First-principles data

r²SCAN+rVV10 with HSE06 band edges run on CsH (100) grown on CaWO4 (001) finished: valence offset (film less substrate) = 3.57 eV, conduction offset (film less substrate) = 1.21 eV
r²SCAN with HSE06 band edges run on CdZnTe2 (110)–TiSi interface (remark: this method failed a lab check: a barrier's change between two contacts on one III–V crystal; this method failed a lab check: a barrier's change between two nitrides or other such compounds on Si or Ge) finished: electron barrier = 0.39 eV, hole barrier = 1.09 eV